Formula & Symmetry & System & Method & Remark & Result \\
\hline
amorphous Al2O3 with 7.2 OH per nm² & - & reaction O-H* + Mo(PhEt)2 → O-Mo(PhEt)(PhEt·H)* (Mo(PhEt)2 = bis(ethylbenzene)molybdenum) at a full inhibitor layer of aniline (bound by aniline + OH* → C6H6N* + H2O; 4.5 per nm²), less one molecule per cell,, 1.11 nm² cell & HSE06-D3(BJ)//r2SCAN+rVV10 & not checked against measurements; from a constrained structure, not a true saddle; one patch of a glass that a learned potential made; the slab has a lower form & TS energy relative to separated reactants 6.20 eV; activation barrier from the adsorbed state 7.17 eV; ΔE‡ shift of the TS level by the inhibitor (inhibited − uninhibited, best site on each) 5.84 eV \\
3C-silicon carbide & F$\bar{4}$3m, #216 & N substitutional on C ($\mathrm{N_{C}}$), net charge +1 e & r2SCAN & - & N–Si distance to the 4 nearest Si neighbors 1.91 Å; harmonic nitrogen–silicon stretch constant for the 4 closest silicon atoms 3.8 eV/Å² \\
wurtzite beryllium oxide & P6$_3$mc, #186 & N substitutional on O ($\mathrm{N_{O}}$), neutral defect, S = 1/2, directionally averaged & r2SCAN + T-matrix and Boltzmann transport & this method missed its lab check; leaves out scattering by the defect's spin or reorientation & phonon thermal conductivity at 300 K and a defect density of 1 × 10¹⁷ cm⁻³ 353 W/(m K); lattice thermal conductivity at 300 K for a defect concentration of 1 × 10¹⁸ cm⁻³ 350 W/(m K); 300 K lattice thermal conductivity at a defect density of 1E19 cm-3 323 W/(m K); κ$_L$ at 300 K with 1 × 10²⁰ defects/cm³ 206 W/(m K); lattice thermal conductivity at 300 K for a defect concentration of 1 × 10²¹ cm⁻³ 70.2 W/(m K) \\
m-hafnium oxide & - & Si–N defect pair ($\mathrm{Si_{Hf}}$–$\mathrm{N_{O}}$), net charge -1, oxygen site of coordination number 4, defect symmetry C1 & HSE06 at r2SCAN's lattice & - & interatomic distance d_Si–O from the defect Si, averaged over 3 adjacent O atoms 1.672 Å; N-Si bond distance at the defect site 1.751 Å \\
amorphous HfO2 on monolayer WSe2 & - & model's 21 Hf atoms bonded to six O in the amorphous HfO2 in a stack & PBEsol on HSE06+D3(BJ) geometries & atoms' shifts narrowly missed their lab check; one small model of the interface; the frozen core made Hf's shifts 21% too large in test molecules & average initial-state binding-energy shift ΔE$_B$ of the Hf 4f level from its mean in the interior of the amorphous HfO$_2$ -0.19 eV; initial-state Hf 4f XPS shift (minimum, referenced to the average peak position inside the amorphous HfO$_2$ film) -0.69 eV; maximum Hf 4f binding-energy shift in the initial-state approximation, referenced to the mean in the amorphous HfO$_2$ interior 0.42 eV \\
gas-phase electron-impact dissociative ionization e + SnCl$_3$(OSiH$_3$) → SnCl$_2$(OSiH$_3$)⁺ + Cl + 2e & - & - & B2GP-PLYP-D3(BJ)//ωB97X-D3(BJ) & not checked against measurements & reaction threshold energy from thermochemistry at 0 K 11.95 eV \\
bare amorphous InGaZnO4 & - & Si atom (bonded to 3 Cl and Si, and to O of the surface) of intact adsorbed Si2Cl6, coverage 0.86 per nm² & r2SCAN ΔSCF on r2SCAN+rVV10 geometries & not checked against measurements; one small patch, and a learned potential made the glass; at best metastable, as a reacted form is lower & chemical shift ΔE$_b$ of the silicon 2p3/2 binding energy relative to silicon bonded to 3 chlorine atoms and to silicon in Si$_2$Cl$_6$ vapour -0.53 eV; initial-state contribution to the Si 2p3/2 core-level shift relative to Si bonded to 3 Cl and Si in gas-phase Si$_2$Cl$_6$ 0.55 eV; Si 2p3/2 BE shift due to final-state effects (ref. Si bound to 3 Cl and Si in Si$_2$Cl$_6$ vapour) -1.08 eV \\
glassy Si$_3$N$_4$ & - & one Kr atom, energetically preferred site in one glass model, centered 2.68 Å from the nearest atom of the unperturbed network, closest approach Kr–Si at 2.77 Å & r2SCAN on r2SCAN+rVV10 geometries & not checked against measurements; a learned potential made the glass & insertion energy (from the gas phase, negative when bound) 2.03 eV \\
pristine RuAl (110) facet & - & Nb atom (bonded to 5 Cl, and to Al of the surface) of intact adsorbed NbCl5, coverage 1.00 × 10¹⁴ cm⁻² & r2SCAN ΔSCF on r2SCAN+rVV10 geometries & its lab check passed, but had no case like this; its calibration, in a metal, may not carry over; at best metastable, as a reacted form is lower; less sure for a transition metal in a compound & Fermi-referenced Nb 3d5/2 XPS binding energy calibrated to a single measured peak 204.74 eV \\
monoclinic (P21/c) ZrO2 with Ti on 6.25% of the cation sites & - & clamped to the polar phase's (111) plane at +3% biaxial strain, in its own lowest orientation, one quasi-random Zr30Ti2O64 cell & PBEsol & not checked against measurements & mean static dielectric constant at fixed strain 24.0; out-of-plane static permittivity at fixed strain, long axis about 55° and twofold axis about 55° from the film normal, with the normal inside the obtuse monoclinic angle 24.2; mean electronic dielectric constant 5.58; minimum principal value of the static relative permittivity tensor at fixed strain 18.6; intermediate principal clamped static permittivity ε^S 25.5; highest principal static k value at fixed strain 27.9 \\
Cu_i in amorphous W$_{50}$Si$_{20}$N$_{30}$ & - & relaxation started from the biggest holes in the network, averaged over sites & r2SCAN & a learned potential made the glass & Bader charge of Cu at the saddle point of the lowest-barrier hop -0.05 e; Cu Bader volume in the transition state for the lowest-barrier migration hop 11.5 Å3; magnetic moment of Cu at the saddle point of the lowest-barrier hop 0.0 μ_B; shortest interatomic distance to Cu at the saddle point of the minimum-barrier jump 2.11 Å \\
amorphous Ga2O3 & - & O atom (bonded to 4 Ga; 3.06 Å from the defect) at an O vacancy (charge 0; the missing O was bonded to 3 Ga; nearest metals Ga at 1.3 Å, Ga at 1.8 Å, Ga at 1.9 Å, Ga at 3.2 Å and Ga at 3.4 Å) & r2SCAN & not checked against measurements; a learned potential made the glass; includes a lasting rearrangement of the glass; with the core hole its sign may differ & initial-state contribution to the O 1s binding energy shift from the average over O atoms in the defect-free film 0.03 eV; initial-state chemical shift of the O 1s XPS binding energy from the same atom's defect-free value -0.57 eV \\